At the DFT-PBEsol level, CdPtNiZn (space group I-4m2) shows a C13 of 151.5 GPa, a C33 of 207.7 GPa, a C44 of 67.67 GPa, a ħω_p (directional average) of 6.411 eV, a basal-plane Drude plasma energy ħω_p of 5.653 eV and a ħω_p,c of 7.706 eV.

At the DFT-PBEsol level, Pd4CuIn (space group P3m1) shows a C13 of 129.2 GPa, a C33 of 261.0 GPa, a C44 of 45.57 GPa, a ħω_p (directional average) of 4.194 eV, a basal-plane Drude plasma energy ħω_p of 4.574 eV and a ħω_p,c of 3.305 eV.

According to DFT (LDA), NaGeP (space group No. 160) has a C13 of 18.07 GPa, a C33 of 68.40 GPa, a C44 of 17.37 GPa, a VRH Poisson's ratio of 0.233, a longitudinal acoustic velocity (polycrystalline average) of 4.973 km/s and a speed of sound (shear waves, polycrystal) of 2.933 km/s.

At the DFT-PBEsol level, Ba₂LuO₃Br (space group No. 129) shows a C13 of 34.18 GPa, a C33 of 76.98 GPa, a C44 of 28.16 GPa, a VRH Poisson's ratio of 0.263, a longitudinal acoustic velocity (polycrystalline average) of 4.006 km/s and a speed of sound (shear waves, polycrystal) of 2.272 km/s.

According to DFT-PBEsol, zinc silicon nitride (space group No. 166) has a C13 of 103.1 GPa, a C33 of 502.2 GPa, a C44 of 64.96 GPa, a VRH Poisson's ratio of 0.285, a longitudinal acoustic velocity (polycrystalline average) of 8.442 km/s and a speed of sound (shear waves, polycrystal) of 4.629 km/s.

According to DFT-PBEsol, TaW₂Ga (space group No. 123) has a C13 of 174.8 GPa, a C33 of 430.0 GPa, a C44 of 108.9 GPa, a ħω_p (directional average) of 4.476 eV, a basal-plane Drude plasma energy ħω_p of 3.605 eV and a ħω_p,c of 5.840 eV.

According to DFT-PBEsol, Sr₂HfS₄ (space group No. 139) has a C13 of 34.75 GPa, a C33 of 127.3 GPa, a C44 of 23.90 GPa, a VRH Poisson's ratio of 0.292, a longitudinal acoustic velocity (polycrystalline average) of 4.890 km/s and a speed of sound (shear waves, polycrystal) of 2.651 km/s.

According to DFT-PBEsol, Lu₂Sc₃In₂N₇ (space group No. 160) has a C13 of 98.31 GPa, a C33 of 373.3 GPa, a C44 of 103.2 GPa, a VRH Poisson's ratio of 0.240, a longitudinal acoustic velocity (polycrystalline average) of 6.708 km/s and a speed of sound (shear waves, polycrystal) of 3.922 km/s.